DFT results

crystal & symmetry & case & functional & remark & result \\
\hline
tetragonal WGe₂ & I4/mmm & point defect Bi_{W}, 1 out of 9 & HISS & - & D(E) averaged from about 0.4 eV below to about 0.4 eV above EF 0.227 states/eV per atom \\
tetragonal Fe₂USi₂ & I4/mmm & - & r2SCAN meta-GGA & doubtful & E_f -0.4 eV per atom \\
orthorhombic Zn₅Pd₆Mg & Cmmm & (010) slab, 18.4 Å thick film & HSE06 hybrid DFT & doubtful: it includes the strain energy of another functional's geometry & surface energy σ 1.4 J m-2 \\
orthorhombic ordered Zr₀.₅Ti₁.₅N & Amm2 & - & GGA-PBEsol & without LO-TO splitting & highest optical phonon frequency at Γ 620 cm^-1 \\
triclinic Al₅InP₂Sb₄ & P1 & - & HSE06 hybrid DFT & - & computed max. energy gap near EF 0.979 eV; computed ε(lowest unoccupied) − ε(highest occupied) 0.979 eV \\
trigonal Co₂RuMo₃Si₃ & P3m1 & (112̄0) slab, 7.9 Å thick film & r2SCAN+rVV10 & - & D(E) averaged from about 0.2 eV below to about 0.2 eV above EF 0.535 states/eV per atom \\
orthorhombic In₈PAs₃Sb₄ & Pmm2 & - & HSE06 hybrid DFT & - & E_f -0.3 eV per atom \\
tetragonal Al₂Ru₅Ta₂Ti & P4/mmm & (101) slab, 12.1 Å thick film & HISS & doubtful: it includes the strain energy of another functional's geometry & surface energy σ 3.4 J m-2 \\
cubic MoMgCaBaO₆ & F4̄3m & - & TASK & doubtful & hole effective mass (harmonic mean over directions) 0.955 mₑ \\
EuS2 & Immm & - & r2SCAN meta-GGA & - & net magnetic moment μ 2.0 μ_B/atom \\
rhombohedral Ga₃InN₂As₂ & R3m & point defect C_{N} (next to 3 Ga and 1 In), 1 out of 8 & r2SCAN meta-GGA & - & a 3.622 Å; c 37.44 Å; average nearest-neighbor distance at the 4-coordinate dopant site 2.119 Å; relative change in mean atomic volume -0.684 % \\
Fe2Rh2Pt5 & Fmmm & (001) surface, 11.5 Å film & r2SCAN meta-GGA & - & D(E) averaged from about 0.2 eV below to about 0.2 eV above EF 0.823 states/eV per atom; spin polarization ratio near the Fermi energy -6.61 %; largest on-site spin moment 3.513 Bohr magnetons \\
GaInCa₃ & - & slab cut parallel to the (001) plane, thickness ≈ 8 Å, indexed as {110} in the underlying tetragonal cell & r2SCAN meta-GGA & - & computed Eg 0.0 eV \\
beta-MoGe₂ & I4/mmm & point defect Lu_{Mo}, 1 out of 9 & AM05 & - & D(E) averaged from about 0.4 eV below to about 0.4 eV above EF 0.301 states/eV per atom \\
IrNi2 & I4/mmm & Cu substituting for Ni, 1 in 18 & GGA-PBEsol & - & D(E) averaged from about 0.4 eV below to about 0.4 eV above EF 1.640 states/eV per atom \\
tetragonal CuMoTi₂ & P4/mmm & point defect Mn_{Ti}, 1 out of 16 & r2SCAN+rVV10 & - & energy of substitution 0.6 eV \\